Calculated properties

Cs7AuC58 (space group P2/m) / PBEsol / density 3.26 g/cm³ / states at Fermi level 0.27 per eV per atom